First-principles data

NbTiTe4 in No. 10 by vdW-DF3-opt2 -> magnetic moment 0.00 Bohr magnetons per atom
olivine-type Al2MgS4 by r²SCAN+rVV10 -> magnetic moment 0.00 Bohr magnetons per atom
La3Si2O in No. 2 by r²SCAN+rVV10 -> magnetic moment 0.07 Bohr magnetons per atom
In3HgSr in No. 107 by r²SCAN+rVV10 -> magnetic moment 0.00 Bohr magnetons per atom
Cu3TbTe3 in No. 148 by r2SCAN (remark: 4f moments left out) -> magnetic moment 0.00 Bohr magnetons per atom
Ni3RuSi2 in Pmc21 by r2SCAN -> magnetic moment 0.00 Bohr magnetons per atom
InTlLa2 in No. 123 by r2SCAN -> magnetic moment 0.00 Bohr magnetons per atom
MnCo3Al2 in P4/mmm by r2SCAN (remark: the magnetic order is undecided) -> magnetic moment 0.00 Bohr magnetons per atom
zircon-type VScO4 in No. 141 by r²SCAN+rVV10 -> magnetic moment 0.00 Bohr magnetons per atom
KSbP2S6 in No. 4 by r²SCAN+rVV10 -> magnetic moment 0.00 Bohr magnetons per atom
LiPd6Zn2 in P42/mnm by r2SCAN -> magnetic moment 0.00 Bohr magnetons per atom
Zn2Pt2Ba3As4 in No. 12 by r2SCAN -> magnetic moment 0.00 Bohr magnetons per atom